According to G0W0 from r2SCAN, Li2Ca(CO3)2·2H2O [P2_1/c] has a theoretical band gap by G0W0 of 8.84 eV.

At the r2SCAN meta-GGA level, Cd2Sn7Te10 (cadmium tin telluride) [R3m] shows a density of 6.08 g/cm³, an energy above competing phases of 17 meV/atom, a cohesive energy of 2.81 eV/atom and a states at Fermi level of 0.33 per eV per atom.

According to DFT (PBEsol), the (0001) facet of Cu5Zr12N18 (copper zirconium nitride) [P-62m] has a work function of 5.42 eV.

At the r2SCAN meta-GGA level, the (10-12) facet of CuS7SiY3 [P6_3] shows a surface energy of 0.78 J/m2.

At the HSE06 hybrid DFT level, yttrium metaborate [P6_3/mmc] shows a theoretical least direct gap of 5.78 eV.

At the r2SCAN meta-GGA level, the (10-11) facet of Ca-Ir compound Ca3Ir2 [R-3] shows a surface energy of 0.73 J/m2.

At the r2SCAN+rVV10 level, SrCaTeSe [P63mc] shows a bulk modulus of 44 GPa.

According to r2SCAN meta-GGA, the (001) surface of MoO3 [I-42d] has a surface energy of 0.42 J/m2.

At the r2SCAN meta-GGA level, Ca2Pt2O7 [Fd-3m] (remark: the crystal is unstable) shows an energy to give off O2 of -0.80 eV per molecule.

According to r2SCANh, Sr7ZnSn8O24 (strontium zinc tin oxide) [P-4m2] has an energy of formation of -2.36 eV/atom.

At the r2SCAN meta-GGA level, Ni12Pd4B (nickel palladium boride) [Cmcm] (remark: the magnetic order is undecided) shows a net moment of 0.00 μB/atom.

At the r2SCAN+rVV10 level, B5C6N5 [P-6m2] shows a shear modulus of 109 GPa and a Young's modulus of 264 GPa.

According to r2SCAN+rVV10, NaInAl2Se4 (sodium indium aluminum selenide) [I422] has an energy of formation of -0.98 eV/atom.

At the r2SCAN meta-GGA level, Cu2K4STe2 [Pbcn] shows a density of 2.89 g/cm³, an energy above competing phases of 60 meV/atom and a cohesive energy of 2.95 eV/atom.

According to the study of adsorption in the RPA (on RPBE's orbitals and structures), the (001) facet of Ti-Rh-Al compound TiRh3Al2 [Cmmm] (sites: 2) has an energy of CO on one atom less that at its best other site, in the RPA of 0.36 eV.

According to DD-r2SCANH, magnesium orthosilicate [Cmc2_1] has an excess of the least direct gap over the band gap by DD-r2SCANH of 0.00 eV.

At the r2SCAN+rVV10 level, the (101) facet of Rh-Cu-Ga compound RhCuGa2 [P4_222] shows a surface energy of 1.51 J/m2.

According to the study of doping limits (r2SCAN, against HSE06's band edges), cubic indium germanate has a p-type doping limit above the valence-band top of 1.53 eV and a n-type doping limit below the conduction-band bottom of -0.90 eV.

At the r2SCANh level, BiAuO2 (bismuth gold oxide) [Immm] shows a theoretical band gap of 1.04 eV.

According to r2SCAN meta-GGA, the (100) surface of AcTcGe3 [Pm-3n] has a surface energy of 1.00 J/m2.

At the r2SCAN meta-GGA level, the (001) facet of Ba2ThTaO6 (barium thorium tantalum oxide) [I4/m] shows a surface energy of 0.63 J/m2.

According to r2SCAN meta-GGA, the (310) surface of Y2Hf4Ga3N3 [Cmcm] has a work function of 3.72 eV.

At the r2SCAN meta-GGA level, the La-Al compound La3Al [Pm-3m] shows a net moment of 0.00 μB/atom.

According to r2SCAN meta-GGA, β-NbPd3 [Pmmn] has an energy of formation of -0.44 eV/atom.

According to r2SCAN+D4, Bi2OS2 [P4/nmm] has a volume of 21.8 Å³/atom.

At the r2SCAN meta-GGA level, Ba2GeSi3 [Pnma] shows a volume of 29.7 Å³/atom.

According to HSE06 hybrid DFT, CaTi2O5 (calcium titanium oxide) [Cmmm] has a net moment of 0.00 μB/atom.

At the PBEsol against the same mixture relaxed again level, the Ca-Y-Ni compound CaYNi4 [F-43m] (compare: mixture) shows an energy in PBEsol above the mixture of its competing phases of 7 meV per atom.

At the r2SCAN meta-GGA level, Pd9Au2Hg2InSb2 [Cmmm] shows an energy of formation of -0.34 eV/atom.

At the r2SCAN+U level, Lu2CuO4 (lutetium copper oxide) [I4/mmm] shows a shear modulus of 63 GPa and a Young's modulus of 168 GPa.

At the HSE06+D3 level, In2SiTe [I-42d] shows a theoretical band gap of 1.27 eV.

According to r2SCAN meta-GGA, Fe15Pd44P (iron palladium phosphide) [P4/m] has a density of 10.69 g/cm³, an energy above competing phases of 26 meV/atom, a cohesive energy of 4.39 eV/atom and a states at Fermi level of 0.48 per eV per atom.